First-principles data

| formula | system | theory | ⟨d(N–Si)⟩ (defect N, 2 neighbors, 64-site cell, 1 k-point) [angstrom] | Al–N bond length at the defect (64-site supercell, single k-point) [angstrom] |
|---|---|---|---|---|
| c-silicon | complex formed by a substitutional Al atom and a substitutional N atom, charge state -1, Cs symmetry | PBEsol at r²SCAN's lattice | 1.827 | 1.959 |